Simulation summary

At the PBEsol level, monoclinic ordered BaMg2Sb0.5As1.5 [Cm] shows a mean bond length at the Sb site for 4-fold coordination of 2.841 angstrom and a mean bond length at the As site for 4-fold coordination of 2.723 angstrom.

At the PBEsol level, BaMg2SbAs [C2/m] shows a mean bond length at the Sb site for 4-fold coordination of 2.865 angstrom and a mean bond length at the As site for 4-fold coordination of 2.734 angstrom.